* Hf2V3Mn (R-3m): r2SCAN Hf-5d N(E_F) per eV per Hf atom 0.80, V-3d N(E_F) per eV per V atom 0.85, Mn-3d N(E_F) per eV per Mn atom 0.20
* Na3Sr2YbBi3 (Amm2): r2SCAN+rVV10 atomic volume 31.7 Å³ per atom
* Pd2Pt5Cu (I4/mmm): r2SCAN formation energy per atom -0.10 eV/atom
* K2Be3SiAs4 (C222): r2SCAN occupied As 4p band center relative to the valence band maximum -2.78 eV